With DFT-LDA, we obtain for C15 CaAl2 a bulk modulus K of 63 GPa. When CaAl2 (Fd-3m) is measured, the bulk modulus is 47 GPa.